Calculated properties

* the aqueous cleavage of the Ga-Sb bond of GaCl2(H2O)-SbH2 (a cluster model of GaSb) by HF, 3 further explicit waters, etchant at 1 mol/L, a path on which the metal first binds the new group: ωB97M-V/SMD//B3LYP-D4 (remark: this method missed its lab check; includes the metal's uptake of water; the metal may hold too few waters) Gibbs free energy of the product complex relative to the separated reactants at 25 °C -5.3 kJ mol⁻¹